With LDA, we obtain for K₂RbBiCl₆ (Fm3̄m) a hole conductivity effective mass (directional harmonic mean) of 0.977 m₀.
With GGA-PBE, we obtain for Pb₇S₄Se₃ (R3̄m) (remark: doubtful) a hole conductivity effective mass (directional harmonic mean) of 0.132 m₀.
With GGA-PBEsol, we obtain for Ba₂SrSn₃O₉ (P3̄m1) (remark: doubtful) a hole conductivity effective mass (directional harmonic mean) of 1.002 m₀.
With GGA-PBEsol, we obtain for alpha-Cd₃TeO₆ (+3% biaxial strain in the (010) plane) a hole conductivity effective mass (directional harmonic mean) of 2.316 m₀ and a direction-averaged in-plane stress σ_ip (positive for tension) of 4.977 GPa.
As measured, unstrained TiO2 (anatase, I41/amd) has a hole mass of 0.8 m_e. With GFN1-xTB (tight binding), we obtain for bronze-phase TiO₂ (+2.4% biaxial strain in the (001) plane) (remark: doubtful) a hole conductivity effective mass (directional harmonic mean) of 2.804 m₀.
Calculations on ZrSiO₄ (I4₁/amd) (+0.5% biaxial strain in the (100) plane) with r²SCAN yield a hole conductivity effective mass (directional harmonic mean) of 2.331 m₀, an energy relative to the unstrained structure of 0.778 meV per atom and a direction-averaged in-plane stress σ_ip (positive for tension) of 2.677 GPa.
With PBEsol+D3, we obtain for In₂AlN₃ (Cmc2₁) (+2.25% biaxial strain in the (100) plane) a hole conductivity effective mass (directional harmonic mean) of 0.218 m₀, an energy relative to the unstrained structure of 12.03 meV per atom and a direction-averaged in-plane stress σ_ip (positive for tension) of 6.246 GPa.
Calculations on InAl₃B₂N₆ (P3m1) with GGA-PBE yield a hole conductivity effective mass (directional harmonic mean) of 0.730 m₀.
With GGA-PBEsol, we obtain for NaFeSn2O6 (C2/c) (-0.8% biaxial strain in the (001) plane) (remark: not the ground state; doubtful) a hole conductivity effective mass (directional harmonic mean) of 1.812 m₀.
With BLYP, we obtain for ZrOS (I4̄m2) (remark: doubtful: the gap is so narrow that the bands may be inverted) a hole conductivity effective mass (directional harmonic mean) of 0.839 m₀.
With GGA-PBE, we obtain for LuYO₃ (P3m1) a hole conductivity effective mass (directional harmonic mean) of 0.838 m₀, a VRH shear modulus G of 40.44 GPa, a Young's modulus (Voigt–Reuss–Hill average) of 111.1 GPa, an elastic stiffness coefficient c11 of 251.3 GPa, an elastic stiffness coefficient c12 of 144.3 GPa and an elastic stiffness coefficient c13 of 95.65 GPa.
Calculations on Sn2Pb2SeTe3 (Pm) with r²SCAN yield a hole conductivity effective mass (directional harmonic mean) of 0.223 m₀.
Calculations on PbSi₇C₈ (P3m1) with GFN1-xTB (tight binding) yield a hole conductivity effective mass (directional harmonic mean) of 1.524 m₀.
Calculations on MgSnZn₂O₄ (P4̄2m) (at 4 GPa) with WC (remark: doubtful) yield a hole conductivity effective mass (directional harmonic mean) of 1.641 m₀.
With GGA-PBE, we obtain for TlGaTeSe (P4/mbm) a hole conductivity effective mass (directional harmonic mean) of 0.436 m₀.
Calculations on LuBiAl₂O₆ (P4/mmm) with GGA-PBE (remark: doubtful) yield a hole conductivity effective mass (directional harmonic mean) of 1.043 m₀.
Calculations on Mg₂CdHg₂Te₅ (I4̄m2) (-3% biaxial strain in the (110) plane) with GGA-PBE yield a hole conductivity effective mass (directional harmonic mean) of 0.166 m₀.
With GGA-PBE, we obtain for SnSiO₄ (F4̄3m) (remark: doubtful) a hole conductivity effective mass (directional harmonic mean) of 2.583 m₀.
With GLLB-SC, we obtain for SnSi₅C₆ (C2) (at 5 GPa) a hole conductivity effective mass (directional harmonic mean) of 0.658 m₀.
With GGA-PBEsol, we obtain for Si₂C₃ (I4̄m2) (-1.2% uniaxial strain along [001]) (remark: doubtful) a hole conductivity effective mass (directional harmonic mean) of 0.657 m₀.
Calculations on Hf2ZrGeO8 (Amm2) with GGA-PBEsol (remark: doubtful) yield a hole conductivity effective mass (directional harmonic mean) of 1.646 m₀.
With GGA-PBE, we obtain for GaAlO₃ (R3̄c) a hole conductivity effective mass (directional harmonic mean) of 0.785 m₀.
Calculations on SnGeSi2O8 (Pmmm) with PW91 yield a hole conductivity effective mass (directional harmonic mean) of 1.498 m₀.
With PBE+D3(BJ), we obtain for AsSb₃Se₂Te₄ (Pm) (remark: doubtful: the gap is so narrow that the bands may be inverted) a hole conductivity effective mass (directional harmonic mean) of 0.139 m₀.
With GFN1-xTB (tight binding), we obtain for Mo₄Se₇Te (Cm) (+2% uniaxial strain along [001]) a hole conductivity effective mass (directional harmonic mean) of 2.310 m₀.
Calculations on a 2D sheet of WSeTe with GGA-PBEsol yield a hole conductivity effective mass (directional harmonic mean) of 0.448 m₀.
Calculations on SrSnTi₂O₆ (P4/mmm) with GGA-PBEsol (remark: doubtful) yield a hole conductivity effective mass (directional harmonic mean) of 0.803 m₀.
Calculations on Na₃LiCl₃I (R3m) (+1% biaxial strain in the (0001) plane) with GGA-PBEsol yield a hole conductivity effective mass (directional harmonic mean) of 0.661 m₀, an energy relative to the unstrained structure of 0.553 meV per atom and a direction-averaged in-plane stress σ_ip (positive for tension) of 0.427 GPa.
Calculations on AlP (R-3m) (at 12 GPa) with revPBE+D3(BJ) (remark: doubtful) yield a hole conductivity effective mass (directional harmonic mean) of 0.427 m₀.
With GGA-PBEsol, we obtain for K₃Na₃Cu₆As₄ (Cm) (-1.5% biaxial strain in the (001) plane) a hole conductivity effective mass (directional harmonic mean) of 0.473 m₀, an energy relative to the unstrained structure of 1.220 meV per atom and a direction-averaged in-plane stress σ_ip (positive for tension) of -0.553 GPa.
Calculations on a sheet of SnSSe with GGA-PBE yield a hole conductivity effective mass (directional harmonic mean) of 0.379 m₀.
Calculations on Na₂TiMoO₆ (R3) (+1.5% biaxial strain in the (0001) plane) with GGA-PBEsol (remark: doubtful) yield a hole conductivity effective mass (directional harmonic mean) of 2.478 m₀.